orthorhombic Y2Ru3Sn5 (space group Ibam) by r2SCAN meta-GGA => plasma frequency 1.36 eV, rms Fermi velocity 2.60 ×10⁵ m/s, resistivity times mean free path 74.4 ×10⁻¹⁶ Ω m², lowest plasma frequency 0.99 eV, highest plasma frequency 1.61 eV, resistivity times mean free path along best axis 55.2 ×10⁻¹⁶ Ω m²
tetragonal CrMn2Co (space group P4/mmm) by r2SCAN meta-GGA => plasma frequency 2.00 eV, rms Fermi velocity 3.06 ×10⁵ m/s, resistivity times mean free path 44.7 ×10⁻¹⁶ Ω m², lowest plasma frequency 1.49 eV, highest plasma frequency 2.21 eV, resistivity times mean free path along best axis 37.7 ×10⁻¹⁶ Ω m²
monoclinic Pd2Pt3In2 (space group C2/m) by r2SCAN meta-GGA => plasma frequency 5.15 eV, rms Fermi velocity 5.78 ×10⁵ m/s, resistivity times mean free path 11.7 ×10⁻¹⁶ Ω m², lowest plasma frequency 4.37 eV, highest plasma frequency 5.74 eV, resistivity times mean free path along best axis 9.57 ×10⁻¹⁶ Ω m²
La6AlSi2 (space group Immm) by r2SCAN meta-GGA => plasma frequency 1.55 eV, rms Fermi velocity 1.83 ×10⁵ m/s, resistivity times mean free path 40.4 ×10⁻¹⁶ Ω m², lowest plasma frequency 1.27 eV, highest plasma frequency 1.73 eV, resistivity times mean free path along best axis 32.2 ×10⁻¹⁶ Ω m²